DFT results

The reaction Ru(dmbd)(CO)3 → Ru(dmbd)(CO)2* + CO* (Ru(dmbd)(CO)3 = tricarbonyl(2,3-dimethylbutadiene)ruthenium) at a full inhibitor layer of acetic acid (bound by AcOH → C2H3O2* + ½ H2; 7.6 per nm²), less one molecule per cell, on clean ruthenium (0001) surface (1.57 nm² cell) was studied in optB88-vdW//r²SCAN+rVV10 (remark: not checked against measurements; a spectator ligand has slipped on or left its metal; the inhibitors move aside, over an unknown barrier), where its reaction energy (from the separated reactants to the adsorbed products) equals 1.17 eV.
The point defect Ge_{Zr} in monoclinic ZrO2 (in its lowest form at each charge) was studied in HSE06 (remark: not checked against measurements), where its relaxation volume (charge +1, Fermi level at the valence band top) equals -3.4 Å³ and its relaxation volume (charge +1, Fermi level at the conduction band bottom) equals -4.0 Å³.
Within PBEsol, wurtzite GaN with In on 4.17% of the cation sites (stress-free, one quasi-random Ga46In2N48 cell, uniform polarization reversal through the layered hexagonal structure) (remark: the same calculation in r2SCAN+rVV10 missed its lab check; real films switch at far lower fields) is found to have an intrinsic coercive field from the path's steepest slope (forward) of 38.7 MV/cm and an intrinsic coercive field from the path's steepest slope (backward) of 38.7 MV/cm.
Within rev-vdW-DF2, single Ir atom on freestanding pristine monolayer 1H-TaS2 (at the transition state for passing through) is found to have a deformation energy of the sheet of 5.54 eV.
Within RPBE at r²SCAN's lattice, the point defect Be_{Si} in alpha-quartz SiO2 (No. 154) (charge -2, C2 symmetry) is found to have a mean distance from Be to 4 O neighbours (for the defect's Be) of 1.638 Å.
a 4-atom Mo nanocluster on the hydroxylated α-Al2O3(0001) surface carrying 15.3 bridging OH per nm² (unreacted with the surface) was studied in rev-vdW-DF2 (remark: the same calculation in r2SCAN+rVV10 missed its lab check; the flat form isn't level), where its energy of the heaped or upright form less the flat-lying form equals -0.23 eV.
A Ga atom (bonded to 5 O; to 4 O without the defect; 2.78 Å from the defect) at an O vacancy (charge +2; the missing O was bonded to 1 In, 1 Ga and 1 Zn; nearest metals Zn at 2.4 Å, In at 2.5 Å, Ga at 2.8 Å, Zn at 3.1 Å and Zn at 3.3 Å) in In-Ga-Zn oxide (amorphous, 1:3:2 metal atomic ratio) was studied in LAK on r²SCAN geometries (remark: such values missed their lab check; a learned potential made the glass), where its quadrupole coupling C_Q of ⁷¹Ga equals 33.6 MHz.
Within scalar-relativistic LDA, an isolated neutral Al–Co atom pair (lowest electronic state found, head-on collision, by centre-of-mass energy) (remark: not checked against measurements) is found to have a distance of closest approach (at 1 eV) of 1.555 Å, a distance of closest approach (at 3 eV) of 1.475 Å, a distance of closest approach (at 10 eV) of 1.299 Å, a distance of closest approach (at 30 eV) of 1.094 Å, a distance of closest approach (at 100 eV) of 0.869 Å and a distance of closest approach (at 300 eV) of 0.656 Å.
Within ωB97X-D3(BJ), gaseous CHClBr⁺ (singlet, cation of: bromochloromethyl radical) is found to have a zero-point energy of 0.465 eV.
Within PBE0-D3(BJ), gaseous MgCp2(CO) is found to have a dipole moment of 0.42 D, a HOMO energy of -6.42 eV, a calculated HOMO-LUMO gap of 6.09 eV, a zero-point energy of 454.7 kJ/mol, a standard entropy at 298 K of 504 J/(mol K) and a harmonic wavenumber of the strongest infrared band of 797 cm-1.
the aqueous-phase ligand exchange equilibrium [Co(H2O)6]³⁺ + C3H4N2 ⇄ [Co(C3H4N2)(H2O)5]³⁺ + H2O (ligand, in any protonation state: imidazole) was studied in ωB97M-V/C-PCM//B3LYP-D4 with no outer waters (remark: the same calculation in ωB97M-V/SMD missed its lab check; a ligand is largely a radical, so the oxidation state is only formal; a species may have a lower form), where its log10 of the binding constant at 25 °C equals 22.2.
aqueous [FeF3(H2O)2]⁻ (trigonal bipyramidal, quintet) was studied in ωB97M-V/SMD//B3LYP-D4 with no outer waters, where its HOMO energy equals -7.552 eV, its LUMO energy (may be a diffuse state) equals 0.778 eV, its continuum solvation energy equals -356.9 kJ/mol and its dipole moment (about the center of mass) equals 5.04 D.
Within LAK on r²SCAN geometries, an O atom (bonded to 1 In and 2 Zn; 2.44 Å from the defect) at an O vacancy holding two H (charge 0; as two H on metals; the missing O was bonded to 1 In and 3 Zn; nearest metals Zn at 1.8 Å, In at 2.1 Å, Zn at 2.1 Å, Zn at 2.6 Å and Zn at 3.5 Å) in amorphous In-Ga-Zn oxide (In:Ga:Zn = 1:1:2) (remark: such values missed their lab check; a learned potential made the glass) is found to have a quadrupole coupling C_Q of ¹⁷O of 4.03 MHz.
Within RPBE, F segregated at the Σ9 (221)[1-10] symmetric tilt grain boundary in fcc Ir (one solute atom per 0.89 nm²) (remark: only its sign in r2SCAN was checked against measurements) is found to have a Rice-Wang change in the work of separation per solute atom (negative if embrittling) (solute left where the cleavage finds it) of -2.06 eV.
Within harmonic transition-state theory on r²SCAN+rVV10//rev-vdW-DF2, the surface step H2O* + Cl* ⟶ HCl* + OH* on Al3Ta(110) terminated by Al (remark: the same calculation in rev-vdW-DF2 missed its lab check on barriers) is found to have a log10 of the backward rate constant in s⁻¹ (300 °C, per site at unit coverages) of 11.1.
Within ωB97X-D3(BJ), gaseous 2-C4F8⁻ (doublet, anion of: (E)-octafluoro-2-butene) (remark: the ion is twisted about the double bond) is found to have a zero-point energy of 1.158 eV.